Computed values

crystal & symmetry & system & theory & remark & surface formation energy [J m-2] \\
\hline
AlGeLaO6Sr(210) slab & #216 & - & r²SCAN & - & 1.7 \\
Bi3La5(11-22) slab & #193 & - & r2SCAN+rVV10 & - & 0.9 \\
Be8BiGe8P15(010) slab & #1 & - & r²SCAN & may be polar & 1.1 \\
TiWC2 & R3m & (01-12) surface & r²SCAN & - & 2.9 \\
Ga3MnNb11O36W(1-10) slab & #1 & - & r²SCAN & - & 0.8 \\
As2GaLiZn(100) slab & #115 & - & r2SCAN+rVV10 & - & 0.7 \\
KBa3CaB3N6 & R-3m & (10-10) surface & r²SCAN & - & 1.9 \\
La3LiO12Sb2SrZn(01-12) slab & #146 & - & r²SCAN & - & 1.1 \\
La6RuGa2 & P-62m & (21-30) surface & r²SCAN & - & 0.8 \\
AuBr29C15Hf30P(110) slab & #8 & - & r²SCAN & - & 0.9 \\
Nb2MoCN2 & P-6m2 & (60-61) surface & r²SCAN & - & 3.1 \\
F4PdSr(100) slab & #140 & - & r²SCAN & - & 0.5 \\
AsInSe4Zn4(11-23) slab & #160 & - & r2SCAN+rVV10 & - & 0.6 \\
AlC3Ta2Ti2(10-11) slab & #186 & - & r²SCAN & - & 2.4 \\
Bi2MoO6 & Aea2 & (140) surface & r²SCAN & perhaps lowered by a distortion & 0.5 \\
RuTm(111) slab & #221 & - & r²SCAN & - & 1.9 \\
Ir7Ni2Rh3Ta4(114) slab & #115 & no spin & r²SCAN & - & 2.7 \\
La3AsS3 & R3c & (01-12) surface & r²SCAN & - & 0.8 \\
Hf6ReZn5 & Cmmm & (132) surface & PBEsol & - & 2.1 \\
melilite-type Ba2Ge2OS6Zn(110) slab & - & - & r²SCAN & - & 0.5 \\
Bi2Cs4O5(010) slab & #63 & - & r2SCAN+rVV10 & - & 0.2 \\
CdMgS4Si(100) slab & #82 & - & r2SCAN+rVV10 & - & 0.6 \\
Cd5CuMg17S24Tl(001) slab & #1 & - & r²SCAN & - & 0.6 \\
Ga2MgTe4(010) slab & #7 & - & r²SCAN & - & 0.3 \\